Computed values

Fe₂PCl, 2D slab, uniaxial ε = -0.5% along the shortest lattice translation | PBEsol (remark: doubtful: the cells may differ in a second way, such as a distortion that only some of them made, so their differences needn't come from the stated change) | workfunction 5.4 eV
ordered Ga₀.₅Al₀.₅N in P3m1, ε_[0001] = +1%, uniaxial | HSE06@PBE | calculated E_g^dir 3.970 eV
TaMo₃S₆Se₂ in Imm2 | r2SCAN+D3(BJ) | calculated bandgap 0.0 eV
MoSi₂C₃ in Imm2 | PBE | mean atomic volume 11 Å³ per atom